Simulation summary

PBEsol on HSE06 geometries gives a pair made of La-site Al and La-site Y in A-type La2O3 (charge -1, spin 1/2, about Cs symmetry, nucleus: La with 7 O at 2.34 to 2.74 Å, 6.64 Å from the atom with the most spin, mean of 2 alike) (remark: the isotropic part lacks core polarization) an isotropic ¹³⁹La hyperfine coupling a of 15.4 MHz and an axial ¹³⁹La hyperfine coupling b (A∥ = a + 2b) of -0.25 MHz.